DFT results

Compound & Case & Method & Remark & Result \\
\hline
YF3(010) surface & ligand transfer F* + Hhfac → hfac* + HF, which hands hfac to a top Y atom (originally bonded to 8 F), cell area 1.66 nm² & transition-state theory on rev-vdW-DF2//r2SCAN+rVV10 & r2SCAN+rVV10 missed its lab check on barriers; the products lie above the transition state & log10 of the gas-surface reaction rate per open site in s⁻¹ at 1 Torr and 150 °C, gas phase as the initial state 2.2; log10 of the gas-surface reaction rate per open site in s⁻¹ at 1 Torr and 250 °C, gas phase as the initial state 1.7; log10 of the gas-surface reaction rate per open site in s⁻¹ at 1 Torr and 350 °C, gas phase as the initial state 1.4; log10 of the surface reaction rate constant in s⁻¹ at 150 °C, from the adsorbed state 6.1; log10 of the surface reaction rate constant in s⁻¹ at 250 °C, from the adsorbed state 7.5; log10 of the surface reaction rate constant in s⁻¹ at 350 °C, from the adsorbed state 8.5 \\
MoSi2(10-11) surface reaction CH2C(CH)CH* → CHC(CH)CH* + H* (hexagonal crystal structure, Si-terminated slab) & - & optB88-vdW//rev-vdW-DF2 & the same calculation in rev-vdW-DF2 missed its lab check; a much lower path may exist & activation energy (Ea) relative to the adsorbed reactant state 1.09 eV \\